crystal; case; method; remark; result
adsorbate-free Si(100) with buckled Si-Si dimers in a p(2×2) arrangement; N atom (bonded to H and 2 C, and to Si of the surface) of intact adsorbed HNEtMe, coverage 0.85 per nm²; r2SCAN ΔSCF on r2SCAN+rVV10 geometries; -; core-level N 1s binding energy (from the vacuum level of the adsorbate-free surface, calibrated to one measured line) 406.20 eV
gaseous tert-butylhydrazine (tBuNHNH2); N atom (bonded to 2 H and N), isolated molecule; PBEsol ΔSCF on r2SCAN+rVV10 geometries; -; "core-level N 1s binding energy (from the vacuum level, calibrated to one measured line) 405.47 eV; core-level N 1s binding-energy shift (relative to N bonded to 3 H in gaseous NH3) -0.05 eV"
α-cristobalite SiO2(101) surface with 4.9 single silanol groups per nm²; "N atom (in C6H18HfMgN3O; bonded to 2 C, Hf and Mg) of the adsorbed product of the step Mg-O-H* + Hf(NMe2)4 → Mg-O-Hf(NMe2)3* + HNMe2 (earlier: MgCp2 binds at O-H and loses Cp as CpH, then H2O replaces the grafted group's Cp with OH, releasing CpH), coverage 0.61 per nm²"; PBEsol ΔSCF on r2SCAN+rVV10 geometries; "its lab check passed, but had no case like this; the product may have lower forms"; core-level N 1s binding energy (from the vacuum level of the adsorbate-free surface, calibrated to one measured line) 404.07 eV
bare β-Si3N4(0001); "N atom (in C4H11NSi; bonded to 2 C and Si, and to Si of the surface) of reacted SiMe3(NMe2) (split into C4H11NSi (on N and Si), H (on N) and CH3 (on Si)), coverage 0.67 per nm²"; r2SCAN ΔSCF on r2SCAN+rVV10 geometries; "its lab check passed, but had no case like this; the surface is metastable, as it has a lower form; other products may be lower"; "core-level N 1s binding energy (from the vacuum level of the adsorbate-free surface, calibrated to one measured line) 406.52 eV; core-level N 1s binding-energy shift (relative to the substrate's own line) 3.89 eV; initial-state part of the N 1s shift (relative to the substrate's own line) 3.55 eV; final-state (screening) part of the N 1s shift (relative to the substrate's own line) 0.34 eV"
1 ML H(fcc)/Ru(0001); "N atom (in C2H7N, which has no bond to the surface; bonded to H and 2 C) of reacted Sn(NMe2)4 (split into C6H18N3Sn (on Ru) and C2H7N (with H from the slab, with no bond to the surface)), coverage 0.99 per nm²"; r2SCAN ΔSCF on r2SCAN+rVV10 geometries; "its lab check passed, but had no case like this; other products may be lower; a charge-transfer final state, so the main line may lie higher"; core-level N 1s binding energy (from the Fermi level, calibrated to one measured line) 398.73 eV
O-terminated TiN(111) (1 ML of O on the sites of the next N layer, with H on one third of the O atoms); N atom (bonded to 2 H and 2 C) of intact adsorbed HNMe2, coverage 1.08 per nm²; PBEsol ΔSCF on r2SCAN+rVV10 geometries; "its lab check passed, but had no case like this; an idealized termination; at best metastable, as a reacted form is lower; the hole is probably overscreened in this small cell"; "core-level N 1s binding energy (from the Fermi level, calibrated to one measured line) 401.70 eV; core-level N 1s binding-energy shift (relative to the substrate's own line) 4.26 eV"
bare α-Al2O3(0001); N atom (bonded to 2 C and Si, and to Al of the surface) of intact adsorbed SiH3(NiPr2), coverage 0.73 per nm²; PBEsol ΔSCF on r2SCAN+rVV10 geometries; "its lab check passed, but had no case like this; at best metastable, as a reacted form is lower"; core-level N 1s binding energy (from the vacuum level of the adsorbate-free surface, calibrated to one measured line) 404.72 eV
bare CoSi2(111), ending in a Si-Co-Si trilayer; "N atom (in C2CoNO3; bonded to O and Co) of reacted Co(CO)3(NO) (split into C2CoNO3 (on Co and Si) and CO (on Co)), coverage 0.91 per nm²"; RPBE ΔSCF on r2SCAN+rVV10 geometries; "its lab check passed, but had no case like this; other products may be lower"; core-level N 1s binding energy (from the Fermi level, calibrated to one measured line) 400.31 eV
hydroxylated monoclinic HfO2(-111), with 2.3 terminal OH and 2.3 bridging OH per nm²; "N atom (in C2H7N, which has no bond to the surface; bonded to H and 2 C; donating an H bond to O) of reacted Zr(NMe2)4 (split into C6H18N3Zr (on Hf and O) and C2H7N (with H from the slab, with no bond to the surface)), coverage 0.76 per nm²"; r2SCAN ΔSCF on r2SCAN+rVV10 geometries; "its lab check passed, but had no case like this; other products may be lower"; core-level N 1s binding energy (from the vacuum level of the adsorbate-free surface, calibrated to one measured line) 403.81 eV
bare RuAl(110); N atom (bonded to 3 C and Al) of intact adsorbed AlH3(NMe3), coverage 1.00 per nm²; PBEsol ΔSCF on r2SCAN+rVV10 geometries; "its lab check passed, but had no case like this; partly dissociated, with a bond stretched by over 18%; the hole is probably overscreened in this small cell"; core-level N 1s binding energy (from the Fermi level, calibrated to one measured line) 401.12 eV
hydroxylated monoclinic ZrO2(-111), with 4.5 bridging OH per nm²; "N atom (in C9H24N3Zr; bonded to 2 C and Zr) of the adsorbed product of the step O-H* + Zr(NEtMe)4 → O-Zr(NEtMe)3* + HNEtMe, coverage 0.75 per nm²"; r2SCAN ΔSCF on r2SCAN+rVV10 geometries; "its lab check passed, but had no case like this; the product may have lower forms"; core-level N 1s binding energy (from the vacuum level of the adsorbate-free surface, calibrated to one measured line) 402.08 eV
AlN(10-10), with one NH2 on each top Al and one H on each top N; "surface N atom (bonded to H and Al, and to Hf of the adsorbate; accepting an H bond from N, donating an H bond to N; level with the adsorbate-free surface's top heavy atom) beside the adsorbed product of the step N-H* + HfCl4 → N-HfCl3* + HCl, coverage 1.08 per nm²"; HSE06 ΔSCF on r2SCAN+rVV10 geometries; "its lab check passed, but had no case like this; the product may have lower forms"; "core-level N 1s binding energy (from the vacuum level of the adsorbate-free surface, calibrated to one measured line) 400.74 eV; core-level N 1s binding-energy shift (relative to the substrate's own line) -0.20 eV"
adsorbate-free W(110); N atom (bonded to C and N, and to W of the surface) of intact adsorbed 1,2,4-triazole, coverage 0.88 per nm²; RPBE ΔSCF on r2SCAN+rVV10 geometries; its lab check passed, but had no case like this; core-level N 1s binding energy (from the Fermi level, calibrated to one measured line) 398.76 eV
adsorbate-free Mo(110); "N atom (in NH2; bonded to 2 H, and to 2 Mo of the surface; one of 2 alike) of the adsorbed product of the step N2H4 → NH2* + NH2* (N2H4 dissociates at its N-N bond), coverage 0.89 per nm²"; r2SCAN ΔSCF on r2SCAN+rVV10 geometries; the product may have lower forms; core-level N 1s binding energy (from the Fermi level, calibrated to one measured line) 398.04 eV
Ir(111) with a quarter monolayer of O adsorbed at fcc hollows in a (2×2) pattern; "N atom (bonded to 2 C and Zr, and to Ir of the surface; one of 2 alike) of intact adsorbed Zr(NMe2)4, coverage 0.98 per nm²"; r2SCAN ΔSCF on r2SCAN+rVV10 geometries; its lab check passed, but had no case like this; core-level N 1s binding energy (from the Fermi level, calibrated to one measured line) 397.70 eV
adsorbate-free Co(0001); "N atom (in C6H15NSi; bonded to 2 C and Si) of reacted SiH3(NiPr2) (split into C6H15NSi (on Co) and 2 × H (on Co)), coverage 1.19 per nm²"; PBEsol ΔSCF on r2SCAN+rVV10 geometries; "its lab check passed, but had no case like this; other products may be lower; the hole is probably overscreened in this small cell"; core-level N 1s binding energy (from the Fermi level, calibrated to one measured line) 398.40 eV